Calculated properties

substitutional Pt impurity at a lattice site 1.2 Å beneath the (110) surface of Rh by RPBE on rescaled rev-vdW-DF2 geometries (remark: the same calculation in rev-vdW-DF2 missed its lab check on pure metals) => substitution energy E_sub (Pt on the Rh site, elemental solid reference states) -0.17 eV, impurity segregation energy, E(this site) − E(same site type 5.2 Å deep) -0.12 eV
Al in place of one Si atom 0.6 Å below the Ni-terminated δ-Ni2Si(100) surface, axes b < a < c by RPBE on rescaled rev-vdW-DF2 geometries (remark: the same calculation in rev-vdW-DF2 missed its lab check on pure metals; the clean slab may be magnetic) => substitution energy E_sub (Al on the Si site, elemental solid reference states) 0.34 eV
Br in place of one Ir atom 3.8 Å below the Ir(100) surface by RPBE on rescaled rev-vdW-DF2 geometries (remark: the same calculation in rev-vdW-DF2 missed its lab check on pure metals; the real surface reconstructs, unlike this one) => substitutional formation energy E_f (μ_Br from gaseous HBr minus 1/2 H₂, μ_Ir from bulk solid Ir) 5.34 eV
W substituting for one Al atom at a depth of 2.7 Å in Al-terminated γ-TiAl(110), Miller indices refer to the four-atom cell by RPBE on rescaled rev-vdW-DF2 geometries (remark: the same calculation in rev-vdW-DF2 missed its lab check on pure metals) => substitution energy E_sub (W on the Al site, elemental solid reference states) 0.98 eV, impurity segregation energy, E(this site) − E(same site type 5.5 Å deep) 0.08 eV
Mo substituting for one Ir atom at a depth of 4.4 Å in Al/Ir-terminated IrAl(110) by r²SCAN+rVV10 on rescaled rev-vdW-DF2 geometries (remark: the same calculation in rev-vdW-DF2 missed its lab check on pure metals) => substitution energy E_sub (Mo on the Ir site, elemental solid reference states) 2.39 eV
Sb in place of one Ru atom 4.2 Å below the Ru/Si-terminated CsCl-type RuSi(110) surface by RPBE on rescaled rev-vdW-DF2 geometries (remark: the same calculation in rev-vdW-DF2 missed its lab check on pure metals) => substitution energy E_sub with SbH₃ gas minus 3/2 H₂ as the Sb reservoir and solid Ru as the Ru reservoir 4.44 eV
Ru in place of one Ti atom in the top plane of the Si/Ti-terminated C54-TiSi2(131) surface, axes a < b < c by rev-vdW-DF2 (remark: this method missed its lab check on pure metals) => substitution energy E_sub (Ru on the Ti site, elemental solid reference states) -0.40 eV, impurity segregation energy, E(this site) − E(same site type 4.6 Å deep) -0.77 eV
Mg in place of one Ir atom 3.5 Å below the Si-terminated IrSi(011) surface, axes b < a < c by BEEF-vdW on rescaled rev-vdW-DF2 geometries (remark: the same calculation in rev-vdW-DF2 missed its lab check on pure metals) => substitution energy E_sub (Mg on the Ir site, elemental solid reference states) 0.75 eV
N in place of one Ni atom 2.1 Å below the Al/Ni-terminated NiAl(110) surface, N relaxes off the site by BEEF-vdW on rescaled rev-vdW-DF2 geometries (remark: the same calculation in rev-vdW-DF2 missed its lab check on pure metals; metastable, as the impurity lies lower away from the site) => E_f(N_Ni) vs. NH₃(g) − 3/2 H₂(g) and FM solid Ni 2.40 eV, impurity segregation energy, E(this site) − E(same site type 4.2 Å deep) -0.06 eV
N in place of one Si atom 1.4 Å below the Si-terminated MnP-type RhSi(011) surface, axes b < a < c, N relaxes off the site by BEEF-vdW on rescaled rev-vdW-DF2 geometries (remark: the same calculation in rev-vdW-DF2 missed its lab check on pure metals) => substitution energy E_sub with NH₃ gas minus 3/2 H₂ as the N reservoir and solid Si as the Si reservoir 3.80 eV, impurity segregation energy, E(this site) − E(same site type 4.2 Å deep) -0.74 eV
Mo in place of one Al atom 5.3 Å below the Al-terminated Al3Ta(110) surface by BEEF-vdW on rescaled rev-vdW-DF2 geometries (remark: the same calculation in rev-vdW-DF2 missed its lab check on pure metals) => substitution energy E_sub (Mo on the Al site, elemental solid reference states) 1.58 eV
substitutional W impurity at a lattice site 2.5 Å beneath the (111) surface of Mo by BEEF-vdW on rescaled rev-vdW-DF2 geometries (remark: the same calculation in rev-vdW-DF2 missed its lab check on pure metals) => substitution energy E_sub (W on the Mo site, elemental solid reference states) 0.03 eV, impurity segregation energy, E(this site) − E(same site type 5.2 Å deep) 0.01 eV
Ge substituting for one Si atom at a depth of 0.3 Å in Ni/Si-terminated NiSi(111), unit cell with b < a < c by r²SCAN+rVV10 on rescaled rev-vdW-DF2 geometries (remark: the same calculation in rev-vdW-DF2 missed its lab check on pure metals) => substitution energy E_sub (Ge on the Si site, elemental solid reference states) -0.04 eV, impurity segregation energy, E(this site) − E(same site type 4.9 Å deep) -0.51 eV
Ag in place of one Pt atom in the top plane of the Pt(111) surface by rev-vdW-DF2 (remark: this method missed its lab check on pure metals) => substitution energy E_sub (Ag on the Pt site, elemental solid reference states) -0.28 eV, impurity segregation energy, E(this site) − E(same site type 4.6 Å deep) -0.39 eV
substitutional F impurity at a lattice site 0.7 Å beneath the (101̄0) surface of Ru, optimized geometry has F off its nominal site by r²SCAN+rVV10 on rescaled rev-vdW-DF2 geometries (remark: the same calculation in rev-vdW-DF2 missed its lab check on pure metals; metastable, as the impurity lies lower away from the site) => substitutional formation energy E_f (μ_F from gaseous HF minus 1/2 H₂, μ_Ru from bulk solid Ru) 0.93 eV, impurity segregation energy, E(this site) − E(same site type 4.6 Å deep) -3.45 eV
single In_Si defect 4.5 Å beneath the Si-terminated CoSi₂(111) surface by r²SCAN+rVV10 on rescaled rev-vdW-DF2 geometries (remark: the same calculation in rev-vdW-DF2 missed its lab check on pure metals; the thin clean slab is slightly more stable with its upper planes slid) => substitution energy E_sub with InH₃ gas minus 3/2 H₂ as the In reservoir and solid Si as the Si reservoir 0.09 eV, impurity segregation energy, E(this site) − E(same site type 6.1 Å deep) 0.00 eV